compound  system  method  remark  result
the reaction CH3CH2CH2* → CH3CHCH2* + H* on Al/Ru-terminated RuAl(110)  -  harmonic transition-state theory on r²SCAN+rVV10//rev-vdW-DF2  the same calculation in rev-vdW-DF2 missed its lab check on barriers; the slab's lower magnetic state isn't used  log10(k_f/s⁻¹) at 200 °C 12.9; log10(k_f/s⁻¹) at 300 °C 13.0; log10(k_f/s⁻¹) at 400 °C 13.1; lg(k_rev/s⁻¹) at 300 °C, site-normalised, unit coverages 7.5
CH2C* + O* → CHC* + OH* on Ir(100)  -  harmonic transition-state theory on r²SCAN+rVV10//rev-vdW-DF2  the same calculation in rev-vdW-DF2 missed its lab check on barriers; a stray imaginary mode, so a lower structure may lie near  log₁₀(k_1/s⁻¹), forward step, per site with θ = 1 for each adsorbed reactant, T = 200 °C 4.4; log₁₀(k_1/s⁻¹), forward step, per site with θ = 1 for each adsorbed reactant, T = 300 °C 6.0; log₁₀(k_1/s⁻¹), forward step, per site with θ = 1 for each adsorbed reactant, T = 400 °C 7.1; lg(k_rev/s⁻¹) at 300 °C, site-normalised, unit coverages 2.1
scission of surface-bound Rh(CO)2 into surface-bound Rh(CO) and CO on Rh(100)  -  harmonic transition-state theory on r²SCAN+rVV10//rev-vdW-DF2  the same calculation in rev-vdW-DF2 missed its lab check on barriers; an earlier saddle may be higher  log10(k_f/s⁻¹) at 200 °C 11.1; log10(k_f/s⁻¹) at 300 °C 11.3; log10(k_f/s⁻¹) at 400 °C 11.4; lg(k_rev/s⁻¹) at 300 °C, site-normalised, unit coverages 12.2
reaction Ru(CH3)Cp(CO)2* → RuCp(CO)2* + CH3* on Ru(0001) precovered with 1.9 (Cp) per nm²  1.59 nm² cell  harmonic transition-state theory on optB88-vdW//rev-vdW-DF2  the same calculation in rev-vdW-DF2 missed its lab check on clean surfaces' barriers; may be too fast, as any rise to the separated fragments isn't counted  log10(k_f/s⁻¹) at 200 °C 6.4; log10(k_f/s⁻¹) at 300 °C 7.6; log10(k_f/s⁻¹) at 400 °C 8.4; log₁₀ of the reaction probability per gas-surface collision at 300 °C, without blocking by the layer 0.0
the reaction MoCp2Cl2* + O* → Mo(cyclo[CCHCHCHCH])CpCl2* + OH* on Mo(110) precovered with 9.1 O per nm²  1.75 nm² cell  harmonic transition-state theory on RPBE//rev-vdW-DF2  the barrier may be far too high, as the path may not begin at the reactant's lowest pose; may be too fast, as any rise to the separated fragments isn't counted  log₁₀(k_1/s⁻¹), forward step, per site with θ = 1 for each adsorbed reactant, T = 200 °C -4.8; log₁₀(k_1/s⁻¹), forward step, per site with θ = 1 for each adsorbed reactant, T = 300 °C -1.7; log₁₀(k_1/s⁻¹), forward step, per site with θ = 1 for each adsorbed reactant, T = 400 °C 0.6
elementary step N(CH3)2* → CH3NCH2* + H* at the Co/Si-terminated (110) surface of CoSi2  -  harmonic transition-state theory on optB88-vdW//rev-vdW-DF2  the same calculation in rev-vdW-DF2 missed its lab check on barriers  log10(k_f/s⁻¹) at 200 °C 0.3; log10(k_f/s⁻¹) at 300 °C 2.5; log10(k_f/s⁻¹) at 400 °C 4.0; lg(k_rev/s⁻¹) at 300 °C, site-normalised, unit coverages 3.2
decomposition of CH2OH* into CHOH* and H* over Si/Ti-terminated TiSi2(131) in the C54 phase (lattice constants ordered a < b < c)  -  harmonic transition-state theory on RPBE//rev-vdW-DF2  -  log10(k_f/s⁻¹) at 200 °C 2.9; log10(k_f/s⁻¹) at 300 °C 4.6; log10(k_f/s⁻¹) at 400 °C 5.8; lg(k_rev/s⁻¹) at 300 °C, site-normalised, unit coverages 7.6
the reaction Al(CH3CH(CH2)CH3)2* + ZrBr4* → Al(CH3CH(CH2)CH3)2Br* + ZrBr3* on Al-terminated D023-ZrAl3(110)  -  harmonic transition-state theory on optB88-vdW//rev-vdW-DF2  the same calculation in rev-vdW-DF2 missed its lab check on barriers; further bonds break past the saddle  log₁₀(k_1/s⁻¹), forward step, per site with θ = 1 for each adsorbed reactant, T = 200 °C 5.5; log₁₀(k_1/s⁻¹), forward step, per site with θ = 1 for each adsorbed reactant, T = 300 °C 6.8; log₁₀(k_1/s⁻¹), forward step, per site with θ = 1 for each adsorbed reactant, T = 400 °C 7.8; lg(k_rev/s⁻¹) at 300 °C, site-normalised, unit coverages 10.7